Computed values

[PET-OMAD-S (machine-learned potential)] InAgSbS4 (Imma, orthorhombic), P_S defect (next to 1 Ag, 1 In and 2 Sb), 1 in 16: substitution energy = 1.02 eV